Compound	Space group	Method	Average volume per atom [A^3/atom]
Nb2TiCN2	Pm	r2SCAN	11.3